According to BEEF-vdW, a neutral scandium self-interstitial (Sc_i) in Sc3Pd2NiSn3 (space group P-62m) (simulation box of 27 atoms) has a mean density of states in a window of roughly ±0.4 eV centred on EF of 0.516 states/eV per atom. At the PBEsol level, neutral scandium on the hafnium site (ScHf) (8-fold site) in ScHf2NbO8 (space group I-4) (24-atom supercell, referenced to the pure elements) shows a formation energy E_f of 2.65 eV. According to LDA, a (100)-oriented surface of Pb2SnS3 (space group Immm) (8.3 Å thick film) has an electron affinity χ of 3.60 eV. At the HSE03 level, a sheet of Hf2ZrSnS8 (space group Pm) (2 layers) shows a VBM depth below vacuum of 7.03 eV. At the r²SCAN level, a chromium-on-vanadium substitution (Cr_V) (next to 12 V and 2 Zn) in V8Zn (space group I4/mmm) (1/24 substitution) shows a substitution energy E_sub of 0.42 eV. According to r²SCAN, Au4In (space group I4/m) has a mean density of states in a window of roughly ±0.2 eV centred on EF of 0.283 states/eV per atom. According to r²SCAN, a neutral carbon vacancy (Vac_C) (site 3 of 3) in Nb2VWC3 (space group R3m) (simulation box of 28 atoms) has a mean density of states in a window of roughly ±0.4 eV centred on EF of 0.566 states/eV per atom. At the PET-OMat-S (machine-learned potential) level, Fe4PtPd2Ni3 (space group P4mm) shows a bulk modulus of 179 GPa. According to HSEsol+SOC, a (100)-oriented surface of CsTiSeS2 (space group P-1) (21.5 Å thick film) has a calculated Eg^dir of 1.794 eV. At the PBEsol level, a palladium-on-gold substitution (PdAu) (site 3 of 3) in Sr2Au4Ga3Al (space group C222) (1/12 substitution) shows a mean density of states in a window of roughly ±0.4 eV centred on EF of 0.456 states/eV per atom. According to r2SCAN+D3(BJ)-ATM, a germanium-on-nitrogen substitution (GeN) (site 6 of 8) in ZnN6 (space group C2) (1/48 substitution) has a total magnetization of the cell of 1 μB and a maximum spin magnetic moment on a single atom of 0.221 μB. At the MACE-MPA-0+D3(BJ) (machine-learned potential) level, Ga5NPAs3 (space group Imm2) shows a cell volume per atom of 19.6 Å^3/atom.